First-principles data

tetragonal Hf2RhAu3 in P4mm
functional: MS2
volume: 17.3 Å³ per atom